Calculated properties

NiMnTeS in #160
functional: r2SCAN+rVV10
G-modulus: 10.6 GPa
modulus of elasticity in tension: 29.2 GPa
Poisson's ratio (μ): 0.37
ρ_calc: 5.52 g/cc
bulk modulus: 32.3 GPa
universal anisotropy index A^U: 2.5

Pt-Cu-Ga compound Pt4Cu3Ga in #139
functional: r2SCAN
G-modulus: 64.8 GPa
modulus of elasticity in tension: 177 GPa
Poisson's ratio (μ): 0.36
ρ_calc: 15.8 g/cc
bulk modulus: 212 GPa
universal anisotropy index A^U: 1.6

ordered CaTiGe0.25Si0.75O5 in #1
functional: r2SCAN
G-modulus: 67.9 GPa
modulus of elasticity in tension: 173 GPa
Poisson's ratio (μ): 0.28
ρ_calc: 3.69 g/cc
bulk modulus: 124 GPa
universal anisotropy index A^U: 1.6

strontium tin vanadium fluoride (SrSnVF6) in #163
functional: r2SCAN+U
G-modulus: 17.0 GPa
modulus of elasticity in tension: 45.8 GPa
Poisson's ratio (μ): 0.34
ρ_calc: 4.29 g/cc
bulk modulus: 30.4 GPa
universal anisotropy index A^U: 4.9

Ge2ON2 in #36
functional: r2SCAN
G-modulus: 65.7 GPa
modulus of elasticity in tension: 157 GPa
Poisson's ratio (μ): 0.19
ρ_calc: 4.55 g/cc
bulk modulus: 84.3 GPa
universal anisotropy index A^U: 0.97

manganese indium zirconium sulfide (MnIn2Zr2S6) in #12
functional: r2SCAN
G-modulus: 22.6 GPa
modulus of elasticity in tension: 56.6 GPa
Poisson's ratio (μ): 0.25
ρ_calc: 4.12 g/cc
bulk modulus: 37.2 GPa
universal anisotropy index A^U: 0.65

Ta-Rh-Pt compound TaRh6Pt2 in #12
functional: r2SCAN
G-modulus: 138 GPa
modulus of elasticity in tension: 355 GPa
Poisson's ratio (μ): 0.29
ρ_calc: 15.2 g/cc
bulk modulus: 278 GPa
universal anisotropy index A^U: 0.41

Ti-Co-Ga compound TiCo3Ga2 in #164
functional: r2SCAN
G-modulus: 102 GPa
modulus of elasticity in tension: 256 GPa
Poisson's ratio (μ): 0.26
ρ_calc: 8.33 g/cc
bulk modulus: 176 GPa
universal anisotropy index A^U: 0.32

Y-Ag-Zn compound YAgZn2 in #225
functional: r2SCAN
G-modulus: 30.2 GPa
modulus of elasticity in tension: 80.9 GPa
Poisson's ratio (μ): 0.34
ρ_calc: 7.43 g/cc
bulk modulus: 82.9 GPa
universal anisotropy index A^U: 0.41

Ca2AgSn8 in P4/mmm
functional: r2SCAN
G-modulus: 10.5 GPa
modulus of elasticity in tension: 29.3 GPa
Poisson's ratio (μ): 0.40
ρ_calc: 6.46 g/cc
bulk modulus: 50.3 GPa
universal anisotropy index A^U: 1.5

Mg(H2PO4)2·2H2O in #14
functional: r2SCAN+rVV10
G-modulus: 29.7 GPa
modulus of elasticity in tension: 74.7 GPa
Poisson's ratio (μ): 0.26
ρ_calc: 2.31 g/cc
bulk modulus: 47.8 GPa
universal anisotropy index A^U: 0.65

palladium copper antimonide (Pd2CuSb) in #225
functional: r2SCAN
G-modulus: 20.3 GPa
modulus of elasticity in tension: 58.1 GPa
Poisson's ratio (μ): 0.43
ρ_calc: 10.5 g/cc
bulk modulus: 142 GPa
universal anisotropy index A^U: 14

ordered Hf2In0.5Al0.5 in #12
functional: r2SCAN
G-modulus: 55.7 GPa
modulus of elasticity in tension: 143 GPa
Poisson's ratio (μ): 0.29
ρ_calc: 11.4 g/cc
bulk modulus: 111 GPa
universal anisotropy index A^U: 2.1

Ba2Cu4BiSb3 in P-4m2
functional: r2SCAN
G-modulus: 28.5 GPa
modulus of elasticity in tension: 74.0 GPa
Poisson's ratio (μ): 0.30
ρ_calc: 7.60 g/cc
bulk modulus: 61.7 GPa
universal anisotropy index A^U: 0.24

C7H4AgBrO3 in #14
functional: r2SCAN+rVV10
G-modulus: 9.2 GPa
modulus of elasticity in tension: 23.8 GPa
Poisson's ratio (μ): 0.30
ρ_calc: 2.96 g/cc
bulk modulus: 15.5 GPa
universal anisotropy index A^U: 3.2

HgCd(SCN)4 in I-4
functional: r2SCAN
G-modulus: 4.5 GPa
modulus of elasticity in tension: 11.6 GPa
Poisson's ratio (μ): 0.29
ρ_calc: 3.16 g/cc
bulk modulus: 7.4 GPa
universal anisotropy index A^U: 1.6
lab value: density 3.254 g/cm³ (tetragonal, X-ray density)

AgSb(SO4)2 in #148
functional: r2SCAN
G-modulus: 17.1 GPa
modulus of elasticity in tension: 45.6 GPa
Poisson's ratio (μ): 0.33
ρ_calc: 4.55 g/cc
bulk modulus: 42.5 GPa
universal anisotropy index A^U: 1.1

Tl2PbCr2O8 in R-3m
functional: r2SCAN
G-modulus: 9.7 GPa
modulus of elasticity in tension: 26.9 GPa
Poisson's ratio (μ): 0.39
ρ_calc: 6.80 g/cc
bulk modulus: 39.4 GPa
universal anisotropy index A^U: 1.2

MgVTeO6 in #163
functional: r2SCAN
G-modulus: 69.1 GPa
modulus of elasticity in tension: 176 GPa
Poisson's ratio (μ): 0.27
ρ_calc: 5.00 g/cc
bulk modulus: 120 GPa
universal anisotropy index A^U: 0.49

Nb-Pt-Zn compound NbPt5Zn4 in #123
functional: r2SCAN
G-modulus: 79.9 GPa
modulus of elasticity in tension: 212 GPa
Poisson's ratio (μ): 0.33
ρ_calc: 15.2 g/cc
bulk modulus: 204 GPa
universal anisotropy index A^U: 0.62

barium zinc tantalate in #164
functional: r2SCAN
G-modulus: 73.6 GPa
modulus of elasticity in tension: 190 GPa
Poisson's ratio (μ): 0.29
ρ_calc: 7.92 g/cc
bulk modulus: 152 GPa
universal anisotropy index A^U: 0.61
lab value: density 7.944 g/cm³ (hexagonal perovskite, ceramic, X-ray density)

Mn-Ir-Pd-Al compound MnIrPdAl in #119
functional: r2SCAN
G-modulus: 81.3 GPa
modulus of elasticity in tension: 214 GPa
Poisson's ratio (μ): 0.32
ρ_calc: 11.2 g/cc
bulk modulus: 196 GPa
universal anisotropy index A^U: 1.3

Sc5NSe4 in #87
functional: r2SCAN
G-modulus: 51.4 GPa
modulus of elasticity in tension: 129 GPa
Poisson's ratio (μ): 0.25
ρ_calc: 4.91 g/cc
bulk modulus: 85.3 GPa
universal anisotropy index A^U: 0.29

yttrium nickel iridium silicide (Y2NiIrSi4) in #38
functional: r2SCAN
G-modulus: 56.2 GPa
modulus of elasticity in tension: 148 GPa
Poisson's ratio (μ): 0.32
ρ_calc: 6.60 g/cc
bulk modulus: 132 GPa
universal anisotropy index A^U: 0.39